r²SCAN+rVV10 predicts that Rh_Ge in triclinic Ge4SeS3 [P-1, triclinic] (ordered alloy, 2i site coordinated by 2 S and 1 Se, mean distance 2.48 Å) has a net atomic charge of Rh from Bader analysis, defect charge state +1 of 0.36 e, a net atomic charge of Rh from Bader analysis, defect charge state 0 of 0.30 e, a net atomic charge of Rh from Bader analysis, defect charge state -2 of -0.01 e and a net atomic charge of Rh from Bader analysis, defect charge state -3 of -0.13 e. r²SCAN predicts that Rh_Nb in ferroelectric NbLiO3 [R3c, rhombohedral] has a net atomic charge of Rh from Bader analysis, defect charge state +2 of 2.06 e, a net atomic charge of Rh from Bader analysis, defect charge state +1 of 2.03 e, a net atomic charge of Rh from Bader analysis, defect charge state 0 of 1.90 e, a net atomic charge of Rh from Bader analysis, defect charge state -1 of 1.72 e, a net atomic charge of Rh from Bader analysis, defect charge state -2 of 1.50 e and a net atomic charge of Rh from Bader analysis, defect charge state -3 of 1.34 e.